| crystal | space group | system | method | remark | result |
|---|---|---|---|---|---|
| AlGeTe3 | P-31m | - | G0W0 from r2SCAN (with r2SCAN's spin-orbit coupling added) | - | calculated direct bandgap Eg,dir (G0W0 with SOC) 1.75 eV; calculated minimum direct gap minus fundamental gap from G0W0 with spin-orbit coupling 0.09 eV |
| Sr₂Tl₂O₅ | #36 | - | r2SCAN | - | atomic volume 15.7 Å^3/atom |
| Co₃Mn₄ | #139 | (001) surface plane | r2SCAN | - | work function φ 3.93 eV |
| Pr2Mo4O15 | P-1 | (100) surface | r2SCAN | perhaps lowered by a distortion | E_surf 0.43 J m⁻² |